Simulation summary

We ran r2SCAN meta-GGA on Si in place of Ge at the interface of TiGe2(010) on Ge(001) (1.24×10¹⁴ per cm²) (remark: the contact is strongly strained; an idealized interface; this method failed its lab check) and found that its energy relative to the main interface site (in place of Ge, in the third atomic layer of TiGe2) is 0.03 eV and its energy relative to the main interface site (in place of Ge, in the interior of TiGe2) is 0.02 eV. We ran r2SCAN meta-GGA on graded SiO$_2$/Si(110) interface containing interstitial copper (1.59×10¹⁴ cm⁻²) (remark: another sort of site lies lower; a nearly equal site gives another shift; energies inside the oxide are probably several eV too high; an idealized interface; this method failed its lab check) and found that its energy relative to the main interface site (as an interstitial, in the interior of Si) is 0.05 eV, its energy relative to the main interface site (as an interstitial, in the interface) is 0.00 eV, its energy relative to the main interface site (in place of O, in the interface) is -0.22 eV, its energy relative to the main interface site (in place of O, in the interior of SiO2) is 1.57 eV and its energy relative to the main interface site (as an interstitial, in the interior of SiO2) is 1.98 eV. We ran r2SCAN meta-GGA on Sb substituting for As at the Pd(001)/GaAs(001) interface (1.56×10¹⁴ cm⁻²) (remark: an idealized interface; this method failed its lab check on Si and Ge) and found that its energy relative to the main interface site (in place of As, in the interior of GaAs) is 0.25 eV, its energy relative to the main interface site (in place of As, in the eighth atomic layer of GaAs) is 0.25 eV, its energy relative to the main interface site (in place of As, in the fourth atomic layer of GaAs) is 0.22 eV and its energy relative to the main interface site (in place of As, in the second atomic layer of GaAs) is 0.00 eV. We ran r2SCAN meta-GGA on the Br interstitial at the interface between Si$_{0.5}$Ge$_{0.5}$ and the Si(001) substrate (1.69×10¹⁴ cm⁻²) (remark: the alloy is an ordered stand-in) and found that its energy relative to the main interface site (as an interstitial, in the interior of Si) is 0.17 eV, its energy relative to the main interface site (as an interstitial, in the interface) is 0.00 eV and its energy relative to the main interface site (as an interstitial, in the interior of Si0.5Ge0.5) is -0.02 eV. We ran HSE06 hybrid DFT on S substituting for P at the Au(001)/InP(001) interface (1.43×10¹⁴ cm⁻²) (remark: a lone dopant may differ; an idealized interface; the same calculation in r2SCAN failed its lab check on Si and Ge) and found that its energy relative to the main interface site (in place of P, in the interior of InP) is 0.82 eV, its energy relative to the main interface site (in place of P, in the fourth atomic layer of InP) is 0.29 eV and its energy relative to the main interface site (in place of P, in the second atomic layer of InP) is 0.00 eV. We ran r2SCAN meta-GGA on substitutional Sb at the SiO$_2$/Si(001) interface, Si site, dimer model (1.69×10¹⁴ cm⁻²) (remark: a nearly equal site gives another shift; energies inside the oxide are probably several eV too high; an idealized interface; this method failed its lab check) and found that its energy relative to the main interface site (in place of Si, in the interior of Si) is 0.03 eV, its energy relative to the main interface site (in place of Si, in the sixth atomic layer of Si) is 0.06 eV, its energy relative to the main interface site (in place of Si, in the third atomic layer of Si) is 0.05 eV, its energy relative to the main interface site (in place of Si, in the second atomic layer of Si) is 0.00 eV, its energy relative to the main interface site (in place of Si, in the first atomic layer of Si) is 1.14 eV and its energy relative to the main interface site (in place of Si, in the interior of SiO2) is 5.38 eV. When Ga-site Mg at the interface of HfN(111) with GaN(0001) (2.85×10¹⁴ cm⁻²) is calculated with r2SCAN meta-GGA (remark: another sort of site lies lower; a lone dopant may differ; an idealized interface; this method failed its lab check on Si and Ge), the energy relative to the main interface site (in place of Ga, in the interior of GaN) is 1.29 eV, the energy relative to the main interface site (in place of Ga, in the fifth atomic layer of GaN) is 0.91 eV, the energy relative to the main interface site (in place of Ga, in the third atomic layer of GaN) is 0.59 eV, the energy relative to the main interface site (in place of Ga, in the first atomic layer of GaN) is 0.00 eV and the energy relative to the main interface site (in place of Hf, in the second atomic layer of HfN) is -0.89 eV. When O as an interstitial at the interface of Ge on Si(001) (1.69×10¹⁴ per cm²) is calculated with r2SCAN meta-GGA (remark: a nearly equal site gives another shift), the energy relative to the main interface site (as an interstitial, in the interior of Si) is 0.06 eV, the energy relative to the main interface site (as an interstitial, in the interface) is 0.00 eV and the energy relative to the main interface site (as an interstitial, in the interior of Ge) is 1.67 eV. When Li_i at the Ge/Si(110) heterointerface (1.59×10¹⁴ cm⁻²) is calculated with HSE06 hybrid DFT, the energy relative to the main interface site (as an interstitial, in the interior of Si) is 0.08 eV, the energy relative to the main interface site (as an interstitial, in the interface) is 0.00 eV and the energy relative to the main interface site (as an interstitial, in the interior of Ge) is -0.02 eV. We ran r2SCAN meta-GGA on Sc$_3$Si$_5$(11-20)/Si(001) interface with Se substituted for Si (1.12×10¹⁴ cm⁻²) (remark: an idealized interface; this method failed its lab check) and found that its energy relative to the main interface site (in place of Si, in the third atomic layer of Sc3Si5) is 0.00 eV, its energy relative to the main interface site (in place of Si, in the fourth atomic layer of Sc3Si5) is 0.49 eV and its energy relative to the main interface site (in place of Si, in the interior of Sc3Si5) is 0.58 eV. When Al_Si at the NiSi$_2$(001)/Si(001) interface (1.69×10¹⁴ cm⁻²) is calculated with HSE06 hybrid DFT (remark: an idealized interface; the same calculation in r2SCAN failed its lab check), the energy relative to the main interface site (in place of Si, in the interior of Si) is 1.92 eV, the energy relative to the main interface site (in place of Si, in the third atomic layer of Si) is 1.19 eV, the energy relative to the main interface site (in place of Si, in the second atomic layer of NiSi2) is 0.00 eV and the energy relative to the main interface site (in place of Si, in the interior of NiSi2) is -0.18 eV. We ran HSE06 hybrid DFT on Ga in place of Si at the interface of NiSi(212) on Si(001) (1.69×10¹⁴ per cm²) (remark: the contact is strongly strained; this method puts another site lower; an idealized interface; the same calculation in r2SCAN failed its lab check) and found that its energy relative to the main interface site (in place of Si, in the interior of Si) is 1.21 eV, its energy relative to the main interface site (in place of Si, in the third atomic layer of Si) is 0.61 eV, its energy relative to the main interface site (in place of Si, in the second atomic layer of NiSi) is -0.10 eV and its energy relative to the main interface site (in place of Si, in the interior of NiSi) is 0.26 eV. When substitutional Pt on the Ti site at the Ti$_5$Si$_3$(10-11)/Si(001) interface (1.69×10¹⁴ cm⁻²) is calculated with HSE06 hybrid DFT (remark: another sort of site lies lower; a nearly equal site gives another shift; the contact is strongly strained; an idealized interface; the same calculation in r2SCAN failed its lab check), the energy relative to the main interface site (in place of Si, in the first atomic layer of Si) is -0.56 eV, the energy relative to the main interface site (in place of Ti, in the first atomic layer of Ti5Si3) is 0.00 eV and the energy relative to the main interface site (in place of Ti, in the interior of Ti5Si3) is 0.19 eV. When arsenic replacing germanium or silicon at the interface of NiSi$_{0.5}$Ge$_{0.5}$(010) on Si$_{0.5}$Ge$_{0.5}$(001) (1.62×10¹⁴ cm⁻²) is calculated with HSE06 hybrid DFT (remark: a nearly equal site gives another shift; an idealized interface; the same calculation in r2SCAN failed its lab check), the energy relative to the main interface site (in place of Ge, in the interior of Si0.5Ge0.5) is 0.73 eV, the energy relative to the main interface site (in place of Si, in the third atomic layer of Si0.5Ge0.5) is 0.14 eV, the energy relative to the main interface site (in place of Si, in the second atomic layer of Si0.5Ge0.5) is 0.01 eV, the energy relative to the main interface site (in place of Ge, in the first atomic layer of Si0.5Ge0.5) is 0.00 eV and the energy relative to the main interface site (in place of Ge, in the interior of NiSi0.5Ge0.5) is 0.28 eV. When B replacing Ga or In at the interface of In$_{0.25}$Ga$_{0.75}$N grown on GaN(0001) (2.85×10¹⁴ cm⁻²) is calculated with r2SCAN meta-GGA, the energy relative to the main interface site (in place of Ga, in the interior of GaN) is 0.66 eV, the energy relative to the main interface site (in place of Ga, in the fifth atomic layer of GaN) is 0.64 eV, the energy relative to the main interface site (in place of Ga, in the third atomic layer of GaN) is 0.65 eV, the energy relative to the main interface site (in place of Ga, in the first atomic layer of GaN) is 0.55 eV, the energy relative to the main interface site (in place of Ga, in the second atomic layer of In0.25Ga0.75N) is 0.00 eV and the energy relative to the main interface site (in place of Ga, in the interior of In0.25Ga0.75N) is 0.07 eV. We ran r2SCAN meta-GGA on substitutional Co on the Ni site at the NiSi(101)/Si(111) interface (1.95×10¹⁴ cm⁻²) (remark: an idealized interface; this method failed its lab check) and found that its energy relative to the main interface site (as an interstitial, in the interior of Si) is 2.68 eV, its energy relative to the main interface site (in place of Ni, in the second atomic layer of NiSi) is 0.00 eV and its energy relative to the main interface site (in place of Ni, in the interior of NiSi) is 0.15 eV. We ran r2SCAN meta-GGA on Se in place of Si at the interface of PtSi(110) on Si(111) (1.3×10¹⁴ per cm²) (remark: an idealized interface; this method failed its lab check) and found that its energy relative to the main interface site (in place of Si, in the interior of Si) is 1.95 eV, its energy relative to the main interface site (in place of Si, in the sixth atomic layer of Si) is 1.89 eV, its energy relative to the main interface site (in place of Si, in the third atomic layer of Si) is 1.28 eV, its energy relative to the main interface site (in place of Si, in the second atomic layer of Si) is 0.79 eV, its energy relative to the main interface site (in place of Si, in the first atomic layer of Si) is 0.81 eV and its energy relative to the main interface site (as an interstitial, in the interface) is 0.05 eV. We ran r2SCAN meta-GGA on S in place of As at the interface of Pt(001) on GaAs(001) (1.56×10¹⁴ per cm²) (remark: an idealized interface; this method failed its lab check on Si and Ge) and found that its energy relative to the main interface site (in place of As, in the interior of GaAs) is 1.18 eV, its energy relative to the main interface site (in place of As, in the eighth atomic layer of GaAs) is 0.89 eV, its energy relative to the main interface site (in place of As, in the fourth atomic layer of GaAs) is 0.39 eV and its energy relative to the main interface site (in place of As, in the second atomic layer of GaAs) is 0.00 eV. We ran r2SCAN meta-GGA on Bi in place of Ge at the interface of NiGe(010) on Ge(001) (1.55×10¹⁴ per cm²) (remark: an idealized interface; this method failed its lab check) and found that its energy relative to the main interface site (in place of Ge, in the interior of Ge) is 1.03 eV, its energy relative to the main interface site (in place of Ge, in the seventh atomic layer of Ge) is 0.85 eV, its energy relative to the main interface site (in place of Ge, in the third atomic layer of Ge) is 0.41 eV, its energy relative to the main interface site (in place of Ge, in the second atomic layer of Ge) is 0.18 eV, its energy relative to the main interface site (in place of Ge, in the first atomic layer of Ge) is 0.00 eV and its energy relative to the main interface site (in place of Ge, in the interior of NiGe) is 0.94 eV. We ran HSE06 hybrid DFT on substitutional B at the SiO$_2$/Si(110) interface, Si site, graded interface model (1.59×10¹⁴ cm⁻²) (remark: a nearly equal site gives another shift; this method puts another site lower; energies inside the insulator are largely the cost of charging the slab; an idealized interface; this method failed its lab check) and found that its energy relative to the main interface site (in place of Si, in the interior of Si) is 0.09 eV, its energy relative to the main interface site (in place of Si, in the second atomic layer of Si) is 0.00 eV and its energy relative to the main interface site (in place of Si, in the first atomic layer of Si) is -0.24 eV. We ran r2SCAN meta-GGA on NiGe(101)/Ge(111) interface with S substituted for Ge (1.79×10¹⁴ cm⁻²) (remark: an idealized interface; this method failed its lab check) and found that its energy relative to the main interface site (in place of Ge, in the first atomic layer of NiGe) is 0.00 eV and its energy relative to the main interface site (in place of Ge, in the interior of NiGe) is 1.42 eV. When substitutional S on Ge or Si sites at the Ge/Si(110) interface (1.59×10¹⁴ cm⁻²) is calculated with r2SCAN meta-GGA, the energy relative to the main interface site (in place of Ge, in the second atomic layer of Ge) is 0.07 eV and the energy relative to the main interface site (in place of Ge, in the interior of Ge) is 0.01 eV. We ran HSE06 hybrid DFT on the Br interstitial at the interface between Si$_{0.5}$Ge$_{0.5}$ and the Ge(001) substrate (1.55×10¹⁴ cm⁻²) (remark: the alloy is an ordered stand-in) and found that its energy relative to the main interface site (as an interstitial, in the interior of Ge) is 0.10 eV, its energy relative to the main interface site (as an interstitial, in the interface) is 0.00 eV and its energy relative to the main interface site (as an interstitial, in the interior of Si0.5Ge0.5) is 0.06 eV. When substitutional Te on the Si site at the C49-TiSi$_2$(131)/Si(111) interface (1.3×10¹⁴ cm⁻²) is calculated with HSE06 hybrid DFT (remark: an idealized interface; the same calculation in r2SCAN failed its lab check), the energy relative to the main interface site (in place of Si, in the interior of Si) is 2.29 eV, the energy relative to the main interface site (in place of Si, in the third atomic layer of Si) is 0.40 eV, the energy relative to the main interface site (in place of Si, in the first atomic layer of Si) is 0.00 eV and the energy relative to the main interface site (in place of Si, in the interior of C49-TiSi2) is 2.35 eV. When the Si$_{0.75}$Ge$_{0.25}$/Si(001) heterojunction with Sb on an interfacial Ge or Si site (1.69×10¹⁴ cm⁻²) is calculated with HSE06 hybrid DFT (remark: the alloy is an ordered stand-in), the energy relative to the main interface site (in place of Si, in the interior of Si) is 0.03 eV, the energy relative to the main interface site (in place of Si, in the second atomic layer of Si) is 0.01 eV, the energy relative to the main interface site (in place of Ge, in the second atomic layer of Si0.75Ge0.25) is 0.00 eV and the energy relative to the main interface site (in place of Ge, in the interior of Si0.75Ge0.25) is -0.01 eV. When substitutional N on Ge or Si sites at the Ge/Si$_{0.25}$Ge$_{0.75}$(001) interface (1.59×10¹⁴ cm⁻²) is calculated with r2SCAN meta-GGA (remark: another sort of site lies lower; the alloy is an ordered stand-in), the energy relative to the main interface site (in place of Ge, in the interior of Si0.25Ge0.75) is 0.01 eV, the energy relative to the main interface site (in place of Si, in the interior of Si0.25Ge0.75) is 0.10 eV, the energy relative to the main interface site (as an interstitial, in the interior of Si0.25Ge0.75) is -1.23 eV, the energy relative to the main interface site (in place of Ge, in the sixth atomic layer of Si0.25Ge0.75) is 0.02 eV, the energy relative to the main interface site (in place of Ge, in the third atomic layer of Si0.25Ge0.75) is 0.03 eV and the energy relative to the main interface site (as an interstitial, in the interface) is -1.20 eV. When As_Si at the Pt$_2$Si(001)/Si(001) interface (1.69×10¹⁴ cm⁻²) is calculated with HSE06 hybrid DFT (remark: the contact is strongly strained; an idealized interface; the same calculation in r2SCAN failed its lab check), the energy relative to the main interface site (in place of Si, in the interior of Si) is 0.30 eV, the energy relative to the main interface site (in place of Si, in the third atomic layer of Si) is 0.14 eV, the energy relative to the main interface site (in place of Si, in the second atomic layer of Si) is 0.13 eV, the energy relative to the main interface site (in place of Si, in the first atomic layer of Si) is 0.00 eV and the energy relative to the main interface site (in place of Si, in the interior of Pt2Si) is 1.45 eV. When Sn replacing Ge or Si at the interface of SiO$_2$ grown on Si$_{0.5}$Ge$_{0.5}$(001) (1.62×10¹⁴ cm⁻²) is calculated with r2SCAN meta-GGA (remark: energies inside the oxide are probably several eV too high; an idealized interface; this method failed its lab check), the energy relative to the main interface site (in place of Ge, in the interior of Si0.5Ge0.5) is 0.15 eV, the energy relative to the main interface site (in place of Si, in the interior of Si0.5Ge0.5) is 0.13 eV, the energy relative to the main interface site (in place of Si, in the sixth atomic layer of Si0.5Ge0.5) is 0.12 eV, the energy relative to the main interface site (in place of Ge, in the third atomic layer of Si0.5Ge0.5) is 0.00 eV, the energy relative to the main interface site (in place of Si, in the third atomic layer of Si0.5Ge0.5) is 0.00 eV and the energy relative to the main interface site (in place of Si, in the second atomic layer of Si0.5Ge0.5) is 0.18 eV. We ran r2SCAN meta-GGA on substitutional Al on the Ge site at the GeO$_2$/Ge(111) interface (1.79×10¹⁴ cm⁻²) (remark: a nearly equal site gives another shift; energies inside the insulator are largely the cost of charging the slab; an idealized interface; this method failed its lab check) and found that its energy relative to the main interface site (in place of Ge, in the interior of Ge) is 3.04 eV, its energy relative to the main interface site (in place of Ge, in the sixth atomic layer of Ge) is 3.01 eV, its energy relative to the main interface site (in place of Ge, in the third atomic layer of Ge) is 2.90 eV, its energy relative to the main interface site (in place of Ge, in the first atomic layer of Ge) is 1.83 eV, its energy relative to the main interface site (in place of Ge, in the interface) is 0.00 eV and its energy relative to the main interface site (in place of Ge, in the interior of GeO2) is 0.90 eV. When substitutional Sb on the Si site at the C49-TiSi$_2$(021)/Si(110) interface (1.19×10¹⁴ cm⁻²) is calculated with r2SCAN meta-GGA (remark: the contact is strongly strained; an idealized interface; this method failed its lab check), the energy relative to the main interface site (in place of Si, in the interior of Si) is 1.43 eV, the energy relative to the main interface site (in place of Si, in the fifth atomic layer of Si) is 1.29 eV, the energy relative to the main interface site (in place of Si, in the third atomic layer of Si) is 1.02 eV, the energy relative to the main interface site (in place of Si, in the first atomic layer of Si) is 0.00 eV, the energy relative to the main interface site (in place of Si, in the second atomic layer of C49-TiSi2) is 0.55 eV and the energy relative to the main interface site (in place of Si, in the interior of C49-TiSi2) is 1.53 eV. When Cd in place of Al, Ga or In at the interface of In0.5Al0.5P on In0.5Ga0.5P(001) (1.55×10¹⁴ per cm²) is calculated with HSE06 hybrid DFT, the energy relative to the main interface site (in place of Ga, in the interior of In0.5Ga0.5P) is -0.02 eV, the energy relative to the main interface site (in place of Ga, in the fourth atomic layer of In0.5Ga0.5P) is 0.00 eV, the energy relative to the main interface site (in place of Ga, in the second atomic layer of In0.5Ga0.5P) is 0.01 eV and the energy relative to the main interface site (in place of Al, in the interior of In0.5Al0.5P) is 0.10 eV. When Sb in place of N at the interface of In0.25Ga0.75N on GaN(0001) (2.85×10¹⁴ per cm²) is calculated with HSE06 hybrid DFT, the energy relative to the main interface site (in place of N, in the interior of GaN) is 0.63 eV, the energy relative to the main interface site (in place of N, in the first atomic layer of In0.25Ga0.75N) is 0.00 eV and the energy relative to the main interface site (in place of N, in the interior of In0.25Ga0.75N) is 0.12 eV.